Simulation summary

[DFT-LDA] indium-doped ZrO₂ in the polar Pca2_1 phase, In on 6.25% of cation sites with compensating V_O on 1.56% of O sites, in-plane lattice fixed to the polar phase's (001) plane at -2% biaxial strain, most stable orientation of this phase, one Zr₃₀In₂O₆₃ special quasirandom structure (remark: not checked against measurements): smallest pseudocubic lattice constant = 4.924 Å, intermediate pseudocubic lattice parameter = 5.108 Å, pseudocubic long-axis length = 5.238 Å
[r²SCAN] cuprite (dicopper oxide), migration of the Ar interstitial, path: the lowest for long-range travel, charge 0 (remark: an unconfirmed saddle; depends on the cell's size; not checked against measurements): lowest eigenvalue of the saddle-point elastic dipole tensor relative to the orientation-averaged ground state (positive for lattice expansion) = -14.6 eV, intermediate principal value of the saddle-point elastic dipole tensor relative to the orientation-averaged ground state (positive = expansive) = -13.8 eV, maximum eigenvalue of the elastic dipole difference P_saddle − ⟨P_gs⟩, with ⟨ ⟩ the average over orientations (positive = expansive) = -6.6 eV
[rev-vdW-DF2] Au4 cluster adsorbed on monolayer MoTe₂, no reaction with the surface (remark: the same calculation in r2SCAN+rVV10 missed its lab check; the flat form isn't level): flat-lying to heaped or upright conversion energy = -0.29 eV
[HSE] ferroelectric orthorhombic hafnium dioxide, Zr_Hf-V_O complex, charge -1, spin 1/2, on the O site with 4 Hf at a mean 2.18 Å, about C1 symmetry, nucleus: Hf with 6 O at 2.08 to 2.20 Å, 3.33 Å from the atom with the most spin (remark: hardly checked against measurements for such a metal; the electron may be partly the host's own; the orbital term is left out, and may be large; the isotropic part lacks core polarization): Hf-177 isotropic HFCC = -22.7 MHz, ¹⁷⁷Hf anisotropic hyperfine parameter b (A∥ = a + 2b) = 3.50 MHz
[RPBE on r2SCAN geometries] molybdenum hemicarbide (Mo₂C) (Pbcn, orthorhombic), vacancy-mediated Ge diffusion, on the Mo site, paired with a V_Mo, axes a < c < b (remark: the same calculation in r2SCAN missed its lab check): activation energy for diffusion with a frozen-in vacancy concentration = 2.29 eV
[ωB97M-V on a saddle from the learned potential OrbMol-v2] the gas-phase ligand exchange RhH(CO)4 + Zn(C2H5)2 → Rh(C2H5)(CO)4 + ZnH(C2H5) (remark: not checked against measurements; DFT didn't confirm this saddle): singlet transition-state energy without ZPE relative to the free reactants = 212.2 kJ mol⁻¹
[r2SCAN+rVV10] cluster of 4 Ag atoms on a single layer of 1T-SnS₂, lowest-energy 3D or upright configuration: shortest Ag-Ag internuclear distance in the cluster = 2.68 Å, nearest-neighbor distance to a surface S atom = 2.59 Å, net atomic charge summed over the cluster, Bader method = 1.05 e, Hirshfeld-partitioned net spin moment on the supported cluster = 0.0 μ_B, binding energy of the cluster to the surface, relative to the free cluster in the same frozen geometry (positive if bound) = 4.05 eV
[HSE06//r2SCAN+rVV10] initially bare InP(110), after adsorbing 0.7 O per nm², reaction 1/2 O2(g) → O(surface), 1.47 nm² cell (remark: r2SCAN+rVV10 missed its lab check on metals; this coverage is unstable against its neighbours, or a lower structure was missed): mean reaction energy between zero coverage and this coverage = -1.54 eV
[HISS] vacant In site near the interface of Al₂O₃ with In-terminated InP(001), 1.2 Å into the InP from interface 1, the upper cation-terminated (001) face of InP against Al2O3, at a site bonded to 2 O + 2 P, Fermi level at the VBM of InP, against tetragonal In (remark: one site in one model; includes a wider rearrangement of the stack; not converged with the cell's size; a hybrid's energy for a metal is a doubtful reference; not checked against measurements): E_form(q = +1) = 1.27 eV
[optB86b-vdW on r2SCAN geometries] nickel monosilicide (NiSi) (Pnma, orthorhombic), dissolved Sc, element-rich limits at μ_i = μ_i(pure element) or where a vacancy formation energy reaches zero, other compounds neglected (remark: the same calculation in r2SCAN missed its lab check; this route is in doubt): equilibrium E_a for Ni-vacancy-assisted diffusion from the ground-state site, Ni-rich = 6.19 eV, activation energy for Ni-vacancy-mediated diffusion at equilibrium under Si-rich conditions, referenced to the most stable site = 3.25 eV
[CCSD(T)//ωB97X-D3(BJ)] gas-phase ion-pair formation e⁻ + Ta(NEt)I3 → TaI3⁻ + NEt⁺ (rearranged) + e⁻ (remark: not checked against measurements): 0 K thermochemical threshold energy = 11.49 eV
[r²SCAN] amorphous oxide of In and Zn in the atomic ratio 5:1, O atom (bonded to 4 In at 2.14 to 2.22 Å) (the higher in coupling of 2 such), quenched sample no. 3, free of defects (remark: such values missed their lab check; a learned potential made the glass): C_Q(¹⁷O) = 1.83 MHz, EFG asymmetry parameter η = 0.16
[HSE] monoclinic ZrO2 (P21/c), Si on Zr's site next to Si on Zr's site, charge +1, spin 1/2, about C1 symmetry, nucleus: Zr with 7 O at 2.05 to 2.26 Å, 2.21 Å from the atom with the most spin (remark: the isotropic part is numerically unsure by about 3 MHz; the isotropic part lacks core polarization): isotropic ⁹¹Zr HFCC = 11.1 MHz
[rev-vdW-DF2] MoOI₂ on the Mo/Si-terminated (110) surface of tetragonal MoSi₂: Mo-O bond length of the adsorbed species = 2.05 Å
[HSE06 ΔSCF on r2SCAN+rVV10 geometries] hydroxylated cubic bixbyite Y₂O₃(111) (3.1 bridging OH/nm²), F atom (in C2F3O2; bonded to C; one of 2 alike) of the adsorbed product of the step OH* + CF3COOH → O2CCF3* + H2O, adsorbate coverage of 0.52 per nm² (remark: not checked against measurements; the product may have lower forms): F 1s BE shift (reference: F attached to C in CF₃COOH vapor) = -1.32 eV
[r2SCAN+rVV10] TiN(111), with a full layer of O in the places of the next N, and H on one O in three, reaction O-H* + SiH3(NiPr2) → O-SiH3* + HNiPr2 (first ligand exchange), 0.93 nm² cell (remark: not checked against measurements): energy of adsorption before reaction, with negative values for bound states = -0.97 eV, E_rxn (separated products vs. separated reactants) = -0.68 eV, energy change from the separated reactants to the separated products, at the energetically preferred site found = -0.77 eV, reaction energy ΔE, separated reactants → adsorbed products (before desorption) = -1.26 eV, desorption energy of the gas-phase product = 0.58 eV
[r2SCAN+rVV10] CO adsorbed on fluorinated anatase TiO2(001), with 4.7 terminal F per nm², coverage 0.78 per nm², intact (remark: the real surface's reconstruction is left out): shortest adsorbate–surface C–Ti distance = 2.42 Å, largest Δd(C-O) on adsorption = -0.007 Å
[DD-RSH-CAM] Al₃InP₄ (P-43m, cubic), Si_P defect, ordered alloy (remark: this method missed its lab check on levels): spectral width of the emission at T = 300 K (e⁻ capture, initial q = 0) = 0.32 eV
[LAK with a full core hole on r2SCAN geometries] amorphous oxide with a metal composition of In:Ga:Zn = 4:2:3, O atom (of a hydroxyl; neighbours In at 2.13 Å (which has 5 O), Zn at 2.16 Å (4 O), In at 2.22 Å (5 O); H at 0.976 Å; 0.98 Å from the defect) at interstitial H (charge +1; as a hydroxyl; nearest metals In at 2.6 Å, In at 2.7 Å, Zn at 2.9 Å, In at 3.2 Å and In at 3.3 Å), 1 eV broadening applied, energy calibrant: measured ZnO peak (remark: such values missed their lab check; a learned potential made the glass): photon energy at which the O K-edge absorption cross section first reaches 0.25 Mb = 533.45 eV, centroid energy of the O K-edge absorption spectrum between 528 and 548 eV = 539.43 eV, E_peak (O K-edge XAS, peak 1 of 3) = 535.4 eV, hν at the 2nd of 3 O K-edge absorption maxima = 538.4 eV, O K-edge absorption peak energy (3rd of 3 peaks) = 544.3 eV
[r2SCAN+rVV10] slab of Si(110) whose top-layer atoms are each capped with one H, etch step (*Si)Si(OH)3 + HF(g) → *SiH + SiF(OH)3(g) (HF breaking the last Si-Si back bond; once the site has reacted with 2 H2O), cell area 1.25 nm²: Si-F distance at the transition state (a bond that the reaction forms) = 2.31 Å, Si-H distance at the transition state (a bond that the reaction forms) = 2.09 Å, fluorine–hydrogen separation in the transition state for the bond that breaks = 1.02 Å, TS bond distance of the Si–Si bond cleaved in the reaction = 3.28 Å
[r2SCAN ΔSCF] amorphous In-Ga oxide (In:Ga = 2:1), O atom (neighbours Ga at 1.81 Å (which has 4 O), Ga at 1.91 Å (5 O), In at 2.18 Å (7 O); 3.74 Å from the defect) at an O vacancy holding one H (charge -1; as H on metal; the missing O was bonded to 1 In and 2 Ga; nearest metals In at 1.7 Å, Ga at 1.9 Å, Ga at 2.4 Å, In at 3.2 Å and Ga at 3.4 Å) (remark: not checked against measurements; a learned potential made the glass; it may ionize in a larger cell; metals trap two of the electrons, and in HSE06 such forms are almost never as stable as charge +1; without the cell's charged background, about 0.2 eV higher per unit of positive charge): O 1s XPS binding energy shift vs. the mean over O atoms in the defect-free film = 0.04 eV
[r2SCAN-D4/SMD//B3LYP-D4] TiO₂ etching by aqueous HF₂⁻ plus NH₄⁺ (cluster Ti(OH)₃-OTi(OH)₃, Ti-O bond broken), pathway with the new ligand coordinating to the metal first, 3 additional explicit waters, preformed etchant complex at 1 mol/L (remark: this method missed its lab check; the change with temperature is unreliable; B3LYP-D4 and ωB97M-V disagree, so the saddle may be misplaced; the metal has fewer neighbors than in many solids, so may react far more easily than its film; the metal may hold too few waters; ωB97M-V's barriers on metals are below measured ones; forms with a further bridge, which can be much lower, were left out): lg(k/s⁻¹) per bond from Eyring theory at 80 °C and c(preassociated etchant) = 1 mol/L = 5.2
[r2SCAN+rVV10] clean (10-10)-oriented AlN surface, C atom (bonded to 2 H, C and Al; one of 2 alike) of intact adsorbed AlEt3, adsorbate coverage of 1.08 per nm² (remark: partly dissociated, with a bond stretched by over 18%; at best metastable, as a reacted form is lower): internuclear distance of the carbon-hydrogen bond = 1.10 Å, C–C bond length = 1.54 Å, internuclear distance of the carbon-aluminum bond = 1.99 Å, vertical offset Δz from the highest non-H atom of the pre-adsorption surface = 2.8 Å
[r2SCAN+rVV10//rev-vdW-DF2] splitting of surface-bound N₂H₄ into 2 surface-bound NH₂ fragments on the (10-15) face of ruthenium already carrying 8.9 NH per square nanometer, supercell area of 1.35 nm² (remark: not checked against measurements): ΔE_rxn (species adsorbed separately) = -2.33 eV
[HSE06 on r2SCAN geometries] amorphous Ga-Zn oxide (Ga:Zn = 1:1), Ga atom (bonded to 4 O at 1.79 to 1.96 Å), defect-free, quenched sample 3 (remark: such values missed their lab check; a learned potential made the glass): ⁷¹Ga C_Q = 23.9 MHz
[rev-vdW-DF2] reaction NiCp2(g) + 43/4 O2(g) → Ni(s) + 10 CO2(g) + 7/2 H2(g) + 3/2 H2O(g) (remark: this method missed its lab check, putting depositions too far uphill): reaction energy (electronic) = -45.22 eV, ΔG_rxn (200 °C, each gas at 1 bar) = -47.00 eV, ΔG_rxn (300 °C, each gas at 1 bar) = -47.32 eV, ΔG_rxn (400 °C, each gas at 1 bar) = -47.65 eV
[transition-state theory on HSE06-D3(BJ)//r2SCAN+rVV10] amorphous SiO2 with 4.1 F per nm², etch step (*O)2SiF2 + CF3(g) → (*O)SiF2• + *OCF3 (CF3• breaking the Si-O back bond, from the O side), at a site with one Si that starts bonded to F at 1.56, F at 1.58, O at 1.60 and O at 1.61 Å, whose 1.61 Å bond breaks, 1.45 nm² cell (remark: this method missed its lab check on barriers; a lower path may exist; one patch of a glass that a learned potential made; one site of one small amorphous model; semilocal DFT tends to lower or remove radicals' barriers; the surface is metastable, as it has a lower form): decadic logarithm of the barrier-crossing frequency per vacant site in s⁻¹ from the gas at 1 Torr and 25 °C = -38.5, decadic logarithm of the barrier-crossing frequency per vacant site in s⁻¹ from the gas at 1 Torr and 250 °C = -21.2, decadic logarithm of the barrier-crossing frequency per vacant site in s⁻¹ from the gas at 1 Torr and 600 °C = -11.8, log10 of the rate constant in s⁻¹ for passage from the adsorbed state through the TS at 25 °C = -30.9, log10 of the rate constant in s⁻¹ for passage from the adsorbed state through the TS at 250 °C = -12.5
[GGA-PBEsol] Hf-substituted wurtzite Al₀.₇₅Sc₀.₂₅N (cation-site fraction 6.25%) with compensating cation vacancies (cation-site fraction 2.08%), (0001) thin film, in-plane biaxial strain 0%, one Al₃₂Sc₁₂Hf₃N₄₈ quasirandom supercell, homogeneous ferroelectric switching along the path through the planar h-BN-like configuration (remark: not checked against measurements): polarization switching barrier = 157.3 meV per formula unit, energy of the switched state referenced to the as-built state, dopants staying on the same sites = 8.4 meV per formula unit, spontaneous polarisation along c, taken as half the switched charge = 99.3 μC cm⁻²
[r²SCAN] amorphous oxide of In and Ga in the atomic ratio 1:5, 14 O atoms (those within 4 Å of the defect) at an O vacancy holding one H (charge +1; as H on metal; the missing O was bonded to 3 Ga; nearest metals Ga at 1.9 Å, Ga at 2.2 Å, Ga at 2.5 Å, Ga at 3.4 Å and Ga at 3.4 Å) (remark: not checked against measurements; a learned potential made the glass; includes a lasting rearrangement of the glass; without the cell's charged background, about 0.2 eV higher per unit of positive charge): mean O 1s binding energy shift in the initial-state approximation, relative to the same atoms without the defect = 0.28 eV
[LAK on r2SCAN geometries] amorphous oxide of In and Zn in the atomic ratio 1:1, Zn atom (bonded to 4 O; 2.62 Å from the defect) at interstitial H (charge -1; as a hydroxyl; nearest metals Zn at 2.5 Å, Zn at 2.6 Å, Zn at 2.7 Å, In at 2.9 Å and Zn at 3.2 Å) (remark: such values missed their lab check; a learned potential made the glass; it may ionize in a larger cell; metals trap two of the electrons, and in HSE06 such forms are almost never as stable as charge +1): zinc-67 quadrupolar coupling C_Q = 16.1 MHz
[RPBE//r2SCAN+rVV10] (2×1) oxygen-covered Mo(110) surface at half-monolayer coverage in threefold sites, reaction TiCl4 → TiCl3* + Cl* (dissociative adsorption), 1.12 nm² supercell (remark: r2SCAN+rVV10 missed its lab check on barriers; a higher saddle may lie on the way; the saddle covers only a later part of the step; the saddle covers only part of the step): activation energy of the reverse reaction = 0.18 eV
[binary-encounter-Bethe (BEB) theory on G0W0 levels//ωB97X-D3(BJ)] gaseous GeMe3(CF3), name: trimethyl(trifluoromethyl)germane (remark: not checked against measurements): electron-impact TICS at 100 eV = 17.1 Å², electron-impact TICS at 200 eV = 14.2 Å², electron-impact TICS at 500 eV = 8.69 Å², electron-impact TICS at 1000 eV = 5.36 Å²